{"compound": "magnesium monoxide", "system": "magnesium-site chromium, charge +1, spin 3/2, about Oh symmetry, nucleus: Mg with 6 O at 2.08 to 2.12 Å, 2.99 Å from the atom with the most spin, mean of 12 alike", "method": "DD-PBE0 on HSE06 geometries", "remark": "the isotropic part lacks core polarization", "isotropic ²⁵Mg hyperfine coupling a [MHz]": -0.30, "axial ²⁵Mg hyperfine coupling b (A∥ = a + 2b) [MHz]": -0.18}